Compound	System	Method	Remark	Energy cost of releasing the etch product from the surface into the gas phase [eV]
fluorinated m-HfO2(-111), F areal density 18.3 × 10¹⁴ cm⁻²	reaction Hf(NH2)4* → Hf vacancy + Hf(NH2)4(g) at a top Hf atom (originally bonded to 6 F; already out on the surface, 6.3 Å from its lattice site), 1.31 nm² cell of a rebuilt version of the surface	r²SCAN+rVV10	not checked against measurements; the surface has many rebuilt forms, and lower ones may exist; the surface is metastable, as it has a lower form	4.25